{"formula": "C16H30N2NiO10", "sg": "P-1", "xc": "r2SCAN+rVV10", "C 2p electron count per atom (filled states)": 2.7, "carbon 2p band centre (filled states only, valence band top at zero) [eV]": -6.14, "O 2p electron count per atom (filled states)": 4.7, "oxygen 2p band centre (filled states only, valence band top at zero) [eV]": -4.76}
{"formula": "La6BiSb3Te2", "sg": "C2/m, #12", "xc": "r2SCAN+rVV10", "La 5d electron count per atom (filled states)": 2.0, "La 4f electron count per atom (filled states)": 0.2, "EF-referenced center of mass of the occupied La 4f partial DOS [eV]": -1.95, "Bi 6s electron count per atom (filled states)": 1.6, "EF-referenced center of mass of the occupied Bi 6s partial DOS [eV]": -10.74, "Bi 6p electron count per atom (filled states)": 3.7}
{"formula": "C2H4N2O2", "sg": "P21/c, #14", "xc": "r2SCAN + SOC", "magnitude of the valence-band spin splitting [meV]": 0.00, "valence-band spin-splitting strength αv [eV Å]": 0.00, "spin splitting ΔCB [meV]": 0.00, "spin-splitting coefficient αCB [eV Å]": 0.00}
{"formula": "La2MnN3", "sg": "Immm, #71", "xc": "r2SCAN", "average Bader volume per La atom [Å^3]": 18.8, "average Bader volume per Mn atom [Å^3]": 11.6, "average Bader volume per N atom [Å^3]": 14.1}
{"formula": "ZrSe", "sg": "Pnma, #62", "xc": "HSE06", "calculated band gap Eg [eV]": 0.0}
{"formula": "Ba7Ge(BO3)6", "sg": "R-3", "xc": "HSE06", "calculated band gap Eg [eV]": 5.8}
{"formula": "Ni4SnSe8", "sg": "F-43m, #216", "case": "119Sn Mössbauer effect", "xc": "r2SCAN", "Sn isomer shift relative to CaSnO3 or SnO2 [mm/s]": 1.92, "QS(Sn) [mm/s]": 0.04, "Vzz(Sn) [×10²¹ V/m²]": -0.49, "Sn quadrupolar asymmetry parameter ηQ": 0.00}
{"formula": "AgCd2GaSe4", "sg": "I-42m, #121", "xc": "r2SCAN+rVV10", "Vzz(Ag) [×10²¹ V/m²]": 5.50, "Ag quadrupolar asymmetry parameter ηQ": 0.00, "Vzz(Cd) [×10²¹ V/m²]": -0.186, "Cd quadrupolar asymmetry parameter ηQ": 0.00, "Vzz(Ga) [×10²¹ V/m²]": 0.187, "Ga quadrupolar asymmetry parameter ηQ": 0.00}
{"formula": "genthelvite (Zn4Be3Si3O12S)", "xc": "r2SCAN", "E(VB) − E(VB−1) [eV]": 0.00}
{"formula": "TlBaVSe4", "sg": "P21/m, #11", "xc": "r2SCAN+rVV10", "vanadium 3d band centre (filled states only, valence band top at zero) [eV]": -2.18, "Se 4p electron count per atom (filled states)": 4.7, "selenium 4p band centre (filled states only, valence band top at zero) [eV]": -1.90}
{"formula": "NbVAl2", "sg": "P4/mmm", "xc": "r2SCAN", "Nb 4d electron count per atom (filled states)": 4.6, "EF-referenced center of mass of the occupied Nb 4d partial DOS [eV]": -2.35, "V 3d electron count per atom (filled states)": 3.9, "EF-referenced center of mass of the occupied V 3d partial DOS [eV]": -1.65, "Al 3p electron count per atom (filled states)": 2.3, "EF-referenced center of mass of the occupied Al 3p partial DOS [eV]": -3.51}
{"formula": "RhPt2", "sg": "Immm, #71", "xc": "r2SCAN", "heat of formation [eV atom⁻¹]": 0.0}